Calculated properties

V4O5(PO4)2 (space group P1, triclinic), gap: HSE06, wavelength: 365, thickness: 500; r²SCAN+U with independent particles and HSE06's gap, where absorption reaches 1 per μm (remark: by direct transitions alone, 0.10 eV above the indirect gap); photon energy at which the absorption coefficient reaches 1 μm⁻¹: 2.73 eV
Sc4BSe3 (space group Cmmm, orthorhombic); DFT (r2SCAN); elastic shear modulus: 63 GPa; tensile modulus: 153 GPa
(100)-oriented Cu2GaAlSe4 surface (space group I-4, tetragonal); DFT (r2SCAN); γ_surf: 0.80 J m⁻²
Sr3MgSi2O8 (space group C2/c, monoclinic); DFT (r2SCAN); E_f: -3.26 eV atom⁻¹; vs experimental value: Sr3MgSi2O8 (P21/c): formation enthalpy = -1058.9 kcal/mol (298 K)
Rb3Ga2As2 (space group R-3m, rhombohedral); r²SCAN, from the optical spectrum; ω_p,intra: 2.18 eV
Mg2HgTe3 (space group Imm2, orthorhombic), temperature: 300; Boltzmann equation in r²SCAN+rVV10; BTE-calculated mean phonon thermal conductivity κ_ph at 300 K using the r²SCAN functional: 1.70 W/m-K; smallest principal value of the lattice thermal conductivity tensor at 300 K from the Boltzmann transport equation with r²SCAN: 1.42 W/m-K; anisotropy factor κ_lat(max)/κ_lat(min) at T = 300 K from the BTE with the r2SCAN meta-GGA: 1.48; ⟨Γ/ω⟩ (phonon BTE, r2SCAN, 300 K): 2.93 %; wave-like tunneling fraction of the lattice thermal conductivity at 300 K from the Boltzmann transport equation with r2SCAN: 4.24 %
TaRu3 (space group Pm-3m, cubic); DFT (r2SCAN); average volume per atom: 14.5 Å3/atom
Sc3MgIr2 (space group P-3m1, trigonal); DFT (r2SCAN); elastic shear modulus: 58 GPa; tensile modulus: 151 GPa